First-principles data

an O vacancy near the interface of amorphous HfO2 on monolayer WS2 (5.2 Å into the amorphous HfO2 from interface 1, at a site bonded to 4 Hf) was studied in r²SCAN+rVV10 (remark: one site in one model; one charge is only metastable; includes a wider rearrangement of the stack; not converged with the cell's size; a lower structure may be missing; the same calculation in HSE06 missed its lab check), where its defect level (+2/+1) above the valence band edge of monolayer WS₂ equals 3.44 eV and its defect level (+2/0) above the valence band edge of monolayer WS₂ equals 2.66 eV.